compound & symmetry & case & theory & effective mass of electrons [m_e] \\
\hline
ordered BaHf₀.₅Zr₀.₅O₃ & P4/mmm & - & vdW-DF & 0.51 \\
ordered Ga₀.₇₅Al₀.₂₅P₀.₂₅As₀.₇₅ & Amm2 & +0.8% uniaxial strain along [010] & GGA-PBE & 0.05 \\